DFT results

Formula & Symmetry & Case & Theory & Remark & Result \\
\hline
tetragonal Zn3Se2Te & I-4m2, #119 & - & GGA-PBEsol & - & compression modulus 59 GPa \\
CaLiAuAl & Cmc21 & - & GGA-PBEsol & - & atomic volume 20.7 Å³/atom \\
monoclinic HfPtSe2Te2 & C2/m, #12 & - & HSE & - & theoretical bandgap 0.00 eV \\
Li2S & Pnma & -0.5% biaxial strain in the (100) plane & r²SCAN & doubtful: two programs disagree under PBEsol & lattice constant c 7.187 Å; mean NN distance 2.416 Å \\
rhombohedral ordered Mg2Si0.5Ge0.5 & R-3m, #166 & - & PET-OMAD-S (machine-learned potential) & - & Hill-averaged shear modulus GH 38.58 GPa; Hill-averaged Young's modulus 92.28 GPa; elastic tensor component C11 102.1 GPa; elastic tensor component C12 24.67 GPa; elastic tensor component C13 25.08 GPa; elastic tensor component C33 101.5 GPa \\
trigonal Ti2Ge3C5 & P3m1, #156 & - & r2SCAN-L & - & formation energy 0.08 eV/atom \\
Ti3Cu4Si2 & P-62m & - & GGA-PBEsol & without LO-TO splitting & ω_max(Γ) 389 cm-1 \\
rhombohedral Al3ScO6 & R-3, #148 & - & r2SCAN+D3(BJ) & - & average electron effective mass 0.49 m0 \\